DFT results

At the r2SCAN+rVV10 level, amorphous Ba36Zr34Hf30 oxide (remark: a learned potential made the glass) shows a density of 6.363 g/cc, a Young's modulus of 85.4 GPa, a mean coordination of the cations of 6.42, an average bond length of 2.376 angstrom and a ΔE_f of -3.56 eV atom⁻¹.
According to r2SCAN+rVV10, Si–Al–La–O–N glass (17.1 at.% Si, 12.2 at.% Al, 11.4 at.% La, 38.5 at.% O and 20.7 at.% N) (remark: a learned potential made the glass) has a density of 4.177 g/cc, a Young's modulus of 125 GPa, a mean coordination of the cations of 4.90, an average bond length of 2.068 angstrom and a ΔE_f of -2.60 eV atom⁻¹.
According to r2SCAN meta-GGA, FeZrSiB glass (atomic ratio Fe:Zr:Si:B = 59:7:19:15) (remark: a learned potential made the glass) has a density of 6.630 g/cc, an average coordination number of 11.7, an average bond length of 2.526 angstrom and a ΔE_f of -0.129 eV atom⁻¹.
At the r2SCAN+rVV10 level, GeAsTeSe glass (atomic ratio Ge:As:Te:Se = 14:17:12:57) (remark: a learned potential made the glass) shows a density of 4.528 g/cc, a Young's modulus of 15.7 GPa, an average coordination number of 2.46, an average bond length of 2.444 angstrom and a ΔE_f of -0.0875 eV atom⁻¹.
According to r2SCAN+rVV10, GeSeS glass (atomic ratio Ge:Se:S = 47:25:28) (remark: a learned potential made the glass) has a density of 4.088 g/cc, a Young's modulus of 28.3 GPa, an average coordination number of 2.91, an average bond length of 2.405 angstrom and a ΔE_f of -0.163 eV atom⁻¹.
According to r2SCAN+rVV10, GaGeAsSe glass (atomic ratio Ga:Ge:As:Se = 26:38:5:31) (remark: a learned potential made the glass) has a density of 5.034 g/cc, a Young's modulus of 58.3 GPa, an average coordination number of 3.60, an average bond length of 2.476 angstrom and a ΔE_f of -0.194 eV atom⁻¹.
At the r2SCAN+rVV10 level, Si20.5La15.4O64.1 glass (remark: a learned potential made the glass) shows a density of 4.333 g/cc, a Young's modulus of 74.4 GPa, a mean coordination of the cations of 5.40, an average bond length of 2.142 angstrom and a ΔE_f of -3.37 eV atom⁻¹.
According to r2SCAN+rVV10, amorphous hafnium silicon zirconium magnesium oxide (Si/(Hf+Si+Zr+Mg) = 0.31, Zr/(Hf+Si+Zr+Mg) = 0.13, Mg/(Hf+Si+Zr+Mg) = 0.09) (remark: a learned potential made the glass) has a density of 6.330 g/cc, a Young's modulus of 120 GPa, a mean coordination of the cations of 5.51, an average bond length of 2.000 angstrom and a ΔE_f of -3.41 eV atom⁻¹.